| Compound | Case | Theory | Remark | Intrinsic-atomic-orbital (IAO) charge of F (ground state) [e] |
|---|---|---|---|---|
| a-Al2O3 on a-InGaZnO4 | added F atom (bonded to 2 Al at 1.89 to 1.90 Å and 1 In at 2.40 Å; 0.7 Å into the amorphous Al2O3 from the interface) at an O vacancy with added 2 F (charge 0; 0.5 Å into the amorphous Al2O3 from the interface) in a stack | hybrid DFT (HSE06) | one small model of the interface; includes a wider rearrangement of the stack; atoms move off their sites | -0.48 |
| model 3 of the SiO2/Si(001) interface | added F atom (bonded to 1 Si at 1.58 Å; 4.1 Å into the amorphous SiO2 from the interface) at a Si dangling bond (backed by three O) with added F (charge 0; 3.9 Å into the amorphous SiO2 from the interface) in a stack | hybrid DFT (HSE06) | one small model of the interface | -0.55 |
| Si4O5N2-covered Si(001) | added F atom (bonded to 1 Si at 1.64 Å; 0.9 Å into the Si from the interface) at a Si dangling bond (backed by three Si, a centre of the Pb family) with added F (charge 0; 0.9 Å into the Si from the interface) in a stack | hybrid DFT (HSE06) | one small model of the interface | -0.56 |
| SiO2 on the polar faces of 4H-SiC (model 3) | added F atom (bonded to 1 C at 1.43 Å; 0.6 Å into the amorphous SiO2 from the interface at the C face (000-1) of 4H-SiC) at a C dangling bond (backed by three Si) with added F (charge -2; 0.1 Å into the 4H-SiC from the interface at the C face (000-1) of 4H-SiC) in a stack | hybrid DFT (HSE06) | one small model of the interface | -0.32 |
| amorphous SiO2 on amorphous InGaZnO4 (model 2) | added F atom (bonded to 1 Ga at 1.92 Å and 1 In at 2.24 Å with an angle of 125°; 1.6 Å into the amorphous InGaZnO4 from the interface) at an O vacancy with added 2 F (charge 0; 2.9 Å into the amorphous InGaZnO4 from the interface) in a stack | hybrid DFT (HSE06) | one small model of the interface; includes a wider rearrangement of the stack | -0.54 |
| amorphous Al2O3 on the (001) surface of bixbyite In2O3 | added F atom (bonded to 2 In at 2.10 to 2.38 Å with an angle of 100°; 0.3 Å into the bixbyite In2O3 from the interface) at an O vacancy with added 2 F (charge 0; 0.8 Å into the amorphous Al2O3 from the interface) in a stack | hybrid DFT (HSE06) | one small model of the interface; includes a wider rearrangement of the stack | -0.51 |